Calculated properties

Crystal  Case  Functional  Remark  Length of the new N-H bond in the product [Å]
amorphous Si3N4 with 4.3 F and 4.3 NH per nm²  etch step (*N)SiF3 + H(g) → *NH + SiF3(g) (H• breaking the last Si-N back bond, from the N side; once the site has reacted with 2 HF), at a site with one Si that starts bonded to F at 1.57, F at 1.58, F at 1.58 and N at 1.67 Å, whose 1.67 Å bond breaks, 1.16 nm² cell  r2SCAN+rVV10  its edge-sharing tetrahedra may be unusually reactive; one patch of a glass that a learned potential made; one site of one small amorphous model; the surface is metastable, as it has a lower form  1.01